* interstitial O near the interface of Al2O3 on GaN(0001), 2.9 Å into the amorphous Al2O3 from interface 2, the N face, (000-1), of GaN against Al2O3, bonded to 2 Al + 1 O at charge 0, bonded to 4 Al at charge -2: HSE06 (remark: one site in one model; its depth differs with its charge; this method missed its lab check) effective electron correlation energy, U_eff, of the defect in charge state -1 -0.51 eV